| formula | functional | remark | activation energy relative to the separately adsorbed reactants [eV] |
|---|---|---|---|
| CH3CN* + O* → CH2CN* + OH* step on the (0001) surface of Co | rev-vdW-DF2 | this method missed its lab check | 1.37 |
| CH3C(C)C(C)CH3* + O* → CH3C(C)C(C)CH2* + OH* step on the (10-11) surface of Ru | rev-vdW-DF2 | this method missed its lab check | 1.10 |
| CH3CH2OH* + O* → CH3CH2O* + OH* step on the (110) surface of W | optB88-vdW//rev-vdW-DF2 | the same calculation in rev-vdW-DF2 missed its lab check; a lower minimum lies just before the saddle | 0.29 |
| the reaction Si3H8* + Cl* → SiH3SiH2SiH2* + HCl* on Si-terminated Mo3Si(110) | RPBE//rev-vdW-DF2 | - | 1.21 |